| Formula | Space group | Theory | Remark | Formation enthalpy [eV atom⁻¹] |
|---|---|---|---|---|
| monoclinic K2SrZn2S4 | C2/m, no. 12 | r2SCAN+D3(BJ)-ATM | - | -1.5 |
| Mg4Zn4TeSe7 | Pm | r²SCAN | - | -1.1 |
| Sc6Zn5Si | Cmmm | MS-PBEl | doubtful: it includes the strain energy of another functional's geometry | -0.4 |
| In4P3As | I212121 | HSE06 | doubtful: it includes the strain energy of another functional's geometry | -0.3 |
| Cs2PbCl2Br2 | I4/mmm | r2SCAN+SOC | doubtful: it includes the strain energy of another functional's geometry | -1.8 |
| trigonal Mg2Al2S3Te2 | P-3m1, no. 164 | LDA | - | -1.0 |
| tetragonal Yb4Ni8Sn3Pb | P4/mmm, no. 123 | PBEsol | - | -0.2 |
| Co2AuAgSn4 | C2/m | PBEsol | - | -0.1 |
| hexagonal Y3Ir2RhZn3 | P-62m, no. 189 | LDA | doubtful: it includes the strain energy of another functional's geometry | -0.7 |
| CsHgFCl2 | P21/m | r²SCAN | - | -1.7 |
| orthorhombic Ni5SnAs2 | Immm, no. 71 | r²SCAN | - | -0.2 |
| monoclinic SrYO | C2/m, no. 12 | MACE-MPA-0 (machine-learned potential) | - | -2.0 |